Calculated properties

an O vacancy plus added NH near the interface between amorphous Al₂O₃ and the amorphous SiO₂ beneath it (at a depth of 0.6 Å in amorphous Al₂O₃ from interface 1) was studied in HSE06 (remark: one site in one model; the glass itself may hold the carrier; this method missed its lab check), where its +2/+1 CTL referenced to the VBM of amorphous Al₂O₃ equals 0.22 eV.